Computed values

| crystal | symmetry | method | ΔH_f [eV per atom] |
|---|---|---|---|
| CrAlHfN3 | I4mm | BLYP | -1.27 |